Simulation summary

r2SCAN meta-GGA gives a Zn atom (bonded to 5 O; 3.44 Å from the defect) at interstitial H (charge -1; as H on metal; nearest metals Zn at 1.7 Å, Ga at 1.9 Å, In at 3.0 Å, In at 3.3 Å and Zn at 3.4 Å) in InGaZnO4 (amorphous) (remark: not checked against measurements; a learned potential made the glass; usually not the lowest form at this charge; without the cell's charged background, about 0.2 eV higher per unit of positive charge; with the core hole its sign may differ) an initial-state Zn 1s binding-energy shift (relative to its element's mean in the defect-free film) of -0.32 eV and an initial-state Zn 1s binding-energy shift (relative to the same atom without the defect) of -0.12 eV.